arsenic substituted for silicon at the (103)[010] symmetrical tilt grain boundary in C11b-structured WSi2, solute coverage of one atom per 1.00 nm² by DFT (r2SCAN) (remark: not checked against measurements) → E_seg at the most stable segregation site, relative to a substitutional site in bulk WSi2 (negative if bound) -0.31 eV